Computed values

Calculations on substitutional Sc at the Zr site 4.3 Å below the Si-terminated ZrSi2(021) surface (c shortest, b longest axis (c < a < b)) with rev-vdW-DF2 yield a height h of Sc above the top atoms of the bare surface of -4.32 Å, a distance of Sc from the ideal lattice position of 0.01 Å, a Sc–Si NN distance of 2.70 Å, an AIM atomic charge q_Sc of 1.32 e and a Δr_max (host atoms) of 0.03 Å. With rev-vdW-DF2, we obtain for Sc in place of one W atom in the top plane of the W(110) surface a height h of Sc above the top atoms of the bare surface of 0.38 Å, a distance of Sc from the ideal lattice position of 0.38 Å, a Sc–W NN distance of 2.87 Å, an AIM atomic charge q_Sc of 1.24 e and a Δr_max (host atoms) of 0.10 Å.